Simulation summary

## orthorhombic Rh5CuAl6 intermetallic in Cmmm
r2SCAN results
E_form: -1.0 eV atom⁻¹